Calculated properties

## CaLa2Ag3Au3 (P-62m)
DFT-PBEsol results
density of states within about 0.4 eV of the Fermi level: 0.646 states/eV per atom
shear modulus (Hill average): 14.93 GPa
Young's modulus (Hill average): 41.70 GPa
highest zone-centre vibration of the computed cell: 168.2 cm⁻¹
energy of mixing from CaLa2Ag6 and CaLa2Au6 in the P6/mmm structure: -22.51 meV/atom
Poisson's ratio (Hill average): 0.397

## Lu₃Te₂SeH₃ (R32)
DFT-PBEsol results
longitudinal speed of sound in a polycrystal: 4.231 km/s
transverse speed of sound in a polycrystal: 2.604 km/s
elastic Debye temperature: 334.2 K

## Lu2ScHfN4 (Cmmm)
hybrid DFT (HSE06) results
density of states within about 0.4 eV of the Fermi level: 0.128 states/eV per atom

## Au₆GeBi₂ (P-3m1), (0001) surface plane, d_slab = 17.4 Å
HSE03 results
theoretical band gap: 0.0 eV

## Ca₂AuGa (Fm-3m)
hybrid DFT (HSE06) results
remark: doubtful: it includes the strain energy of another functional's geometry
formation energy: -0.5 eV per atom

## β-TeI (C2/m), freestanding sheet, 2-layer stack
rev-vdW-DF2 results
electron affinity: 5.0 eV

## Sc₂Ir₂O₇ (Fd-3m), neutral vacant oxygen site (next to 4 Sc), 44-atom cell, μ_i = μ_i(pure element)
DFT (r2SCAN) results
remark: doubtful
formation energy: 4.6 eV

## ordered AgAl₀.₅Ga₀.₅Se₂ (Pc)
r2SCAN+SOC results
remark: doubtful: it includes the strain energy of another functional's geometry
energy of mixing from AgAlSe2 and AgGaSe2 in the Pna21 structure: 1.444 meV/atom